Simulation summary

Calculations on CsNd₂Br₇ (Cmc2₁) with DFT-HSE06 (remark: 4f levels left out) yield a theoretical minimum direct energy gap of 4.65 eV and a bandgap calculated with spin–orbit coupling (SOC) of 4.40 eV.

With optB86b-vdW, we obtain for Cs₂BaIr (Cmcm) a mean atomic volume of 48.2 Å³ per atom.